DFT results

WSe2 (space group P63/mmc), neutral W vacancy, under -3% of biaxial strain in the (0001) plane, 24-atom cell by PBE+D3(BJ) => mean outward shift of the defect site's first shell of neighbours -0.091 Å, largest shift of a host atom 0.093 Å
C$_{2}$Si$_{5}$Sn (space group P$\bar{4}$2m) by r²SCAN => density of states within about 0.4 eV of the Fermi level 0.330 states/eV per atom, highest zone-centre vibration of the computed cell 821.5 cm⁻¹
GeHfO$_{8}$Zr$_{2}$ (space group P2/m) by GGA-PBE => volume 12.2 Å³/atom
CdMg$_{3}$O$_{4}$ (space group Pm$\bar{3}$m), point defect $\mathrm{Mg_{Cd}}^{×}$, 32 atoms per supercell, pure elements as reference by PBE+D3(BJ) (remark: doubtful: it includes the strain energy of another functional's geometry) => defect formation energy -4.62 eV